r2SCAN+rVV10 predicts that Al(tBu)3 adsorbed on hydroxylated α-Al2O3(0001), with 15.3 bridging OH per nm² (coverage 0.73 per nm², intact) (remark: a bond of the surface opens) has a net charge of the adsorbed species by Bader partitioning of 0.01 e and a vacuum-level change caused by the adsorbate of 1.60 eV.
r2SCAN+rVV10 gives SiH2(NHtBu)2 adsorbed on hydroxylated hexagonal La2O3(0001), with 10.0 OH per nm² (coverage 0.83 per nm², intact) (remark: one of several forms of this termination; the surface is metastable, as it has a lower form; a bond of the surface opens) a net charge of the adsorbed species by Bader partitioning of 0.08 e and a vacuum-level change caused by the adsorbate of 0.45 eV.